Computed values

## W(110) (clean surface), H2O adsorbed on a full inhibitor layer of C6H6 (bound by C6H6 → C6H5* + ½ H2; 2.7 per nm²), 1.48 nm² supercell
RPBE//r2SCAN+rVV10 results
remark: r2SCAN+rVV10 missed its lab check on layers' densities and losses; includes a rearrangement of the surface
molecular adsorption energy (negative if bound): 0.46 eV

## Cu(111) (clean surface), reaction [C6H6N]* + AlEt3 → Et* + [C6H6N]AlEt2 (AlEt3 = triethylaluminium) at a full inhibitor layer of aniline (bound by aniline → C6H6N* + ½ H2; 5.4 per nm²), less one molecule per cell,, 1.48 nm² supercell, gas pressure 10 Pa
transition-state theory on rev-vdW-DF2//r2SCAN+rVV10 results
remark: not checked against measurements; a lower path may exist; from a constrained structure, not a true saddle; with estimated vibrations
log10 of the rate constant of the reaction from the adsorbed state in s⁻¹ (250 °C): -13.4

## a-SiO₂ with a surface OH coverage of 4.1 per nm², reaction O-H* + Ru(tmm)(CO)3 → O-Ru(CO)3(tmm·H)* (Ru(tmm)(CO)3 = tricarbonyl(trimethylenemethane)ruthenium) at a full inhibitor layer of (dimethylamino)dimethyl(3,3,3-trifluoropropyl)silane (bound by SiMe2(C2H4CF3)(NMe2) + H* → SiC5H10F3* + C2H7N; 2.1 per nm²), less one molecule per cell,, 1.45 nm² supercell, gas pressure 10 Pa
transition-state theory on optB88-vdW//r2SCAN+rVV10 results
remark: not checked against measurements; one patch of a glass that a learned potential made; the product can fall back, so it assumes a further step that takes 1 s; the slab has a lower form; with estimated vibrations
log10 of the net rate per site in s⁻¹, ignoring competing reactions (150 °C): -5.9
log10 of the net rate per site in s⁻¹, ignoring competing reactions (250 °C): -6.7
log10 of the net rate per site in s⁻¹, ignoring competing reactions (350 °C): -7.9

## β-Si3N4(0001) with 6.0 OH and 6.0 NH per nm², carrying the product of O-H* + Ru(EtCp)(dmpd) → O-Ru(EtCp)* + Hdmpd, reaction Ru(EtCp)* + H2 → RuH* + EtCpH, 1.50 nm² supercell
rev-vdW-DF2//r2SCAN+rVV10 results
remark: not checked against measurements; a lower path may exist; the reference surface relaxed to a lower form; the slab has a lower form
transition-state energy (relative to the separated reactants): 0.92 eV